DFT results

KAgCO3 in Ibca, No. 73, Si_C, 1 in 4 by DFT-HSE06 -> substitutional energy -1.87 eV
TaCu2Al in P4/mmm, No. 123, neutral Al_Cu, 32-atom cell by DFT-r2SCAN -> D(E) averaged from about 0.4 eV below to about 0.4 eV above EF 0.417 states/eV per atom
LaRh2P2 in Cmme, Y substituting for La, 1 in 6 by SOGGA11 -> D(E) averaged from about 0.4 eV below to about 0.4 eV above EF 0.520 states/eV per atom
ZrTiV4Ge4 in P4/m, No. 83 by MS-PBEl (remark: doubtful: it includes the strain energy of another functional's geometry) -> energy of mixing ΔE_mix (reference states: TiV2Ge2 and ZrV2Ge2, both in space group P4/mbm) 4.386 meV/atom
Cu2AlS3 in Cc, No. 9, Pb_Al, 1 in 6 by DFT-PBEsol -> D(E) averaged from about 0.4 eV below to about 0.4 eV above EF 0.459 states/eV per atom
KGaH2 (001) in Cmcm, No. 63, 9.0 Å film by HISS -> ionization potential 3.09 eV
Cd6S5O in R3, No. 146 by MACE-MPA-0 (machine-learned potential) -> formation energy -0.71 eV/atom
BaCaCoN2 in C2/m by MACE-MPA-0 (machine-learned potential) -> formation energy -0.55 eV/atom
TiSn3S8 in P3m1, No. 156, I_S (site 7 of 8), 1 in 24 by rVV10 (remark: doubtful: the moment doesn't fit the electron count, so bands are partly filled on this k-mesh) -> net μ_spin per cell 0.577 μB, maximum local spin moment 0.080 μB
Ag3In in C2/m, No. 12, Sn_In, 1 in 8 by DFT-r2SCAN -> D(E) averaged from about 0.4 eV below to about 0.4 eV above EF 0.293 states/eV per atom
VCl3 in P-31m, No. 162, ultrathin sheet, 1 layer by DFT-PBEsol -> D(E) averaged from about 0.2 eV below to about 0.2 eV above EF 1.086 states/eV per atom, spin polarization P close to the Fermi level 100 %, maximum local spin moment 1.827 μB
HfZrI2Br2Cl2 in C2 by MACE-MPA-0 (machine-learned potential) (remark: doubtful: it includes the strain energy of another functional's geometry) -> energy of mixing ΔE_mix (reference states: HfZrI4Cl2 and HfZrBr4Cl2, both in space group C2) -6.698 meV/atom
Mg4VO5 (001) in I4/m, No. 87, 6.4 Å film by N12-SX (remark: not the ground state) -> electron affinity (EA) 1.25 eV
Hf3TiV2Ta4C10 in Pm, No. 6 by DFT-HSE06 -> formation energy -0.80 eV/atom
scheelite-type CaMoO4 in I4_1/a, No. 88, P_O, 1 in 16 by DFT-PBEsol -> calculated HOMO-LUMO gap 0.368 eV
RuCo3 in P-3m1, (10-10) surface, 6.7 Å film by HSEsol -> calculated E_gap 0.00 eV
SrPtSb (11-20) in P-6m2, No. 187, 9.0 Å film by DFT (LDA) -> E_vac − EF 4.02 eV
Sn2MnTe4 (100) in C2/m, No. 12, 6.8 Å film by DFT-PBEsol -> E_vac − EF 4.22 eV
Ta4Mo3Ir in Pmmm by DFT-HSE06 (remark: doubtful: the average over energy may be far from the value at the Fermi level itself, and can even change the other way) -> D(E) averaged from about 0.4 eV below to about 0.4 eV above EF 0.431 states/eV per atom
IrBiS (100) in Pca2_1, No. 29, 6.1 Å film by MVS -> electron affinity (EA) 4.22 eV
CaPd6As4 in P-6m2, No. 187, Zn_As (9-fold site), 1 in 12 by PET-OMAD-S (machine-learned potential) -> substitutional energy -0.52 eV
Ba2Mg4In3Ga in C222, No. 21, Sn_In (5-fold site), 1 in 9 by DFT-HSE06 -> D(E) averaged from about 0.4 eV below to about 0.4 eV above EF 0.474 states/eV per atom
V2CuGa (001) in P2_1/m, No. 11, 8.3 Å film by vdW-DF3-opt1 (remark: doubtful: it includes the strain energy of another functional's geometry) -> E_surf 1.35 J/m2
AgAuSn in F-43m, No. 216 by DFT-PBEsol (remark: without LO-TO splitting) -> ω_max(Γ) 141 cm-1